At the HSE06+SOC level, Si/Si0.15625Ge0.84375 on Ge0.99Sn0.01(001) shows an electron barrier from the first layer into the second layer of 0.804 eV, a hole barrier from the first layer into the second layer of -0.422 eV, a computed band gap Eg of the first layer of 0.442 eV and a computed band gap Eg of the second layer of 0.824 eV. At the r2SCAN+rVV10 with HSE06 band edges level, RbF(100) on a SrSnO3(010) substrate shows a hole barrier from the film into the substrate of -2.65 eV and an electron barrier from the substrate into the film of 1.52 eV. At the r2SCAN+rVV10 with HSE06 band edges level, K3Sb(0001) on a RbH(100) substrate shows a hole barrier from the film into the substrate of 2.10 eV and an electron barrier from the substrate into the film of -0.938 eV. At the HSE06+SOC level, In0.6875Ga0.3125As0.8125P0.1875/In0.25Al0.6875Ga0.0625As on InP(001) shows an electron barrier from the first layer into the second layer of 0.798 eV, a hole barrier from the first layer into the second layer of 0.241 eV, a computed band gap Eg of the first layer of 0.660 eV and a computed band gap Eg of the second layer of 1.70 eV. At the r2SCAN+rVV10 with HSE06 band edges level, LiF(100) on an ilmenite-type CaSnO3(10-14) substrate shows a hole barrier from the film into the substrate of -2.55 eV and an electron barrier from the substrate into the film of 4.49 eV. According to r2SCAN+rVV10 with HSE06 band edges, single-layer PtTe2 supported on NiTe2 (remark: this method failed a lab check: a barrier's change between two contacts, against spectra) has a Schottky barrier height for electrons of 0.623 eV and a Schottky barrier height for holes of 0.0281 eV. According to r2SCAN+rVV10, Ag(100) on top of IrAs3(100) has a shortest interfacial contact distance of 2.55 Å and an interface dipole Δ of -0.749 eV. At the r2SCAN+rVV10 with HSE06 band edges level, monoclinic Ga2O3(100) on a SiC(110) (F-43m) substrate shows a hole barrier from the film into the substrate of -2.54 eV and an electron barrier from the substrate into the film of -0.598 eV. In the lab, the interface of SiC with Ga2O3 (amorphous) shows a valence band offset of 2.8 eV (SiC's edge is the higher, amorphous Ga2O3 with 6H-SiC, by PVD, XPS Kraut method) and a conduction band offset of 0.89 eV (SiC's edge is the higher, amorphous Ga2O3 with 6H-SiC, by PVD, XPS Kraut method). According to r2SCAN+U, Zn2Cr7Se3S6 (P-31m) has a net spin moment of 1.6 μB/atom. At the r2SCAN+rVV10 level, Ca4P2O(110) on top of KLaO2(0001) shows an interfacial work of separation of 0.977 J m⁻², a shortest interfacial contact distance of 2.30 Å and an interface dipole Δ of 2.61 eV. According to r2SCAN+rVV10, HfB2(10-11) on top of AlP(110) has a shortest interfacial contact distance of 1.97 Å and an interface dipole Δ of -0.209 eV. According to r2SCAN+rVV10, Au(100) on top of SrHfO3(010) has a shortest interfacial contact distance of 2.36 Å and an interface dipole Δ of 1.23 eV.